hydrogen interstitial (H_i) in amorphous Ga2O3 by HISS (remark: a learned potential made the glass; leaves out levels buried in the valence band) → σ of the occupied KS level of H over sites, charge -1 0.28 eV